Computed values

* an O vacancy in amorphous In-Ga oxide (In:Ga = 3:1), 180-atom sample no. 5: HSE06 (relaxed in HSE06) (remark: a learned potential made the glass; not checked against measurements; the RPA puts such levels lower in energy; corrected for the glass's own relaxation) +2/0 transition level depth below the conduction band edge, from the global-minimum site of each charge state -0.66 eV
* aqueous cleavage of the Al-O bond of [Al(OH)3-OSi(OH)3]⁻ (a cluster model of a silicate of Al) by acid hydrolysis with H3O⁺, hydrolysis reaction, 3 additional explicit waters, etchant concentration 1 mol/L: ωB97M-V/SMD//B3LYP-D4 (remark: this method missed its lab check; the change with temperature is unreliable; the metal has fewer neighbors than in many solids, so may react far more easily than its film; the metal may hold too few waters; ωB97M-V's barriers on metals are below measured ones; forms with a further bridge, which can be much lower, were left out) effective activation Gibbs energy at 80 °C (maximum rise above the lowest preceding minimum, reactants included) 43.6 kJ/mol, common logarithm of the transition-state theory (TST) rate per bond per second in 1 molar etchant at 80 °C 6.4, effective activation Gibbs energy at 160 °C (maximum rise above the lowest preceding minimum, reactants included) 53.0 kJ/mol, common logarithm of the transition-state theory (TST) rate per bond per second in 1 molar etchant at 160 °C 6.6
* aqueous conversion of [HfCl2(OH)2(H2O)2] (distorted octahedral, singlet) to [HfCl2(OH)2(H2O)3] (capped octahedral, singlet), water in the balanced reaction taken as liquid: LC-ωPBE-D3(BJ)/SMD//B3LYP-D4 with no outer waters (remark: not checked against measurements) change in standard Gibbs free energy at 25 °C 33.6 kJ/mol
* bare RuAl(110), surface Ru atom (bonded to 6 Al and 4 Ru, and to Si and Cl of the adsorbate; 0.2 Å above the adsorbate-free surface's top heavy atom; one of 2 alike) beside reacted SiMe2Cl2 (split into C2H6Si (on Ru) and 2 × Cl (on Al and Ru)), coverage 1.00 per nm²: PBEsol ΔSCF on r²SCAN+rVV10 geometries (remark: its lab check passed, but had no case like this; other products may be lower) Ru 3d5/2 CLS relative to the substrate component 0.27 eV
* gas-phase reaction Mo(OiPr)5 → Mo(OiPr)4 + OiPr: ωB97M-V//PBE0-D3(BJ) (remark: not checked against measurements; a ground state's spin is unsure) enthalpy of bond dissociation at 298 K 301.4 kJ/mol, G(products) − G(reactants) at 298 K and 1 bar 239 kJ/mol, G(products) − G(reactants) at 500 K and 1 bar 196 kJ/mol, G(products) − G(reactants) at 700 K and 1 bar 153 kJ/mol
* AsH2(tBu) adsorbed on bare Cu(111), undissociated, 1.14 molecules/nm²: r²SCAN+rVV10 E_def,surf 0.03 eV, energy cost of distorting the adsorbate from its free geometry to its adsorbed geometry 0.06 eV, interaction energy of the deformed adsorbate and surface -1.33 eV, nonlocal correlation contribution to the adsorption energy (dispersion) -0.47 eV
* gas-phase reaction Ir(MeCp)(chd) → Ir(MeCp) + chd, chd: 1,3-cyclohexadiene: optB88-vdW//PBE0-D3(BJ) (remark: not checked against measurements) molar reaction enthalpy at 298 K 435.9 kJ/mol
* Al3Ni (space group Pnma), r2SCAN structure, axes c < a < b: LAK specific Sharvin conductance, (111) plane 0.480 ×10¹⁵ S/m²